Crystal & Space group & Method & Result \\
\hline
(C$_{6}$H$_{8}$N$_{2}$)(C$_{6}$I$_{2}$F$_{4}$) & P-1 & r2SCAN+rVV10 & elastic shear modulus 6.3 GPa; Young's modulus (Y) 16.4 GPa; Poisson ratio 0.31; density 2.49 g cm⁻³; bulk modulus under hydrostatic loading 12.3 GPa; universal elastic anisotropy index 7.0 \\
Be$_{2}$F$_{8}$K$_{2}$Sr & R-3m & r2SCAN meta-GGA & B/G 2.21; longitudinal acoustic velocity 4.92 km/s; transverse sound velocity 2.61 km/s; Debye-averaged speed of sound 2.92 km/s; Debye temperature (Θ$_{D}$) 369 K; κ$_{ph}$,min 1.0 W/m-K \\
Ba$_{4}$Ge$_{2}$MgN$_{6}$ & Fddd & r2SCAN shifted to the HSE06 gap & refractive index extrapolated to infinite wavelength 2.33; electronic part of the relative permittivity (ε$_{el}$) 5.41; refractive index at 589 nm 2.46; zero-frequency electronic birefringence Δn(0) 0.044; Δn(589 nm) 0.056; ν$_{d}$ 12 \\
Cl$_{9}$Cs$_{3}$Cu$_{2}$Mn & P-3m1 & r2SCAN+U+rVV10 & μ_Cu -0.51 μB; μ_Mn 4.32 μB \\
Ba$_{3}$Ca$_{2}$FO$_{12}$P$_{3}$ & P6$_{3}$/m & r2SCAN shifted to the HSE06 gap & E$_{onset}$ (direct absorption, α = 1/μm) 7.68 eV; calculated onset energy in excess of the band gap E$_{g}$ 0.74 eV; E$_{onset}$ (direct absorption, α = 10/μm) 8.01 eV; direct absorption coefficient at 589 nm 0.00 per μm; η$_{max}$ of an ideal 0.5 μm thick solar cell (direct transitions only) 0.0 % \\
Mn$_{3}$Ni$_{2}$O$_{8}$ & Pmn2$_{1}$ & r2SCAN+U & nearest-neighbour bond length d(Mn–O) 1.83 Å; nearest-neighbour bond length d(Ni–O) 1.89 Å \\
C$_{4}$Cr$_{4}$Y & I4/m & r2SCAN meta-GGA & mean atomic volume 10.8 A^3/atom \\
GeLa$_{2}$O$_{4}$Se & Pbcm & r2SCAN meta-GGA & m*$_{DOS}$ (electrons) 3.7 m_0; CB effective density of states at 300 K 1.8e+20 cm^-3; energy separation to the next conduction band 0.00 eV; m$_{h}$ 1.0 m_0; hole density-of-states effective mass 4.6 m_0; effective DOS N$_{v}$ (T = 300 K) 2.4e+20 cm^-3 \\
In$_{2}$Sn$_{4}$Sr$_{3}$ & C2/m & r2SCAN meta-GGA & electronic DOS at the Fermi energy 0.38 per eV per atom \\
Co$_{4}$Ir$_{2}$Rh$_{3}$ & C2/m & r2SCAN meta-GGA & formation enthalpy 0.02 eV atom⁻¹ \\
Ag$_{2}$AlCa$_{2}$ & Immm & r2SCAN meta-GGA & calculated band gap 0.00 eV \\
C$_{9}$H$_{19}$ClN$_{2}$O$_{2}$S$_{2}$Si & Pc & r2SCAN+rVV10 & energy spacing of the two uppermost valence bands 0.04 eV \\